When a cubic Fe(100)/cubic MgAl$_2$O$_4$(100) Schottky contact, fit 2 is calculated with r2SCAN+rVV10 with HSE06 band edges (remark: this method failed a lab check: a barrier's change between two metals on one substrate), the n-type Schottky barrier is 3.05 eV and the p-type Schottky barrier is 4.22 eV. We ran r2SCAN+rVV10 with HSE06 band edges on a bcc Cr(100)/rock-salt MgO(100) Schottky contact (remark: this method failed a lab check: a barrier's change between two metals on one substrate) and found that its n-type Schottky barrier is 1.63 eV and its p-type Schottky barrier is 5.06 eV.